At the r2SCAN ΔSCF on r2SCAN+rVV10 geometries level, an F atom (bonded to Hf of the surface) of reacted hexafluorobutadiene (split into C4F5 (on Hf and O) and F (on Hf)) on clean (-111)-oriented monoclinic HfO2 surface (coverage 0.76 per nm²) (remark: not checked against measurements; other products may be lower) shows a core-level F 1s binding-energy shift (relative to F bonded to C in gaseous C4F6, F-C 1.35 Å) of -4.96 eV, an initial-state part of the F 1s shift (relative to F bonded to C in gaseous C4F6, F-C 1.35 Å) of -3.09 eV and a final-state (screening) part of the F 1s shift (relative to F bonded to C in gaseous C4F6, F-C 1.35 Å) of -1.87 eV.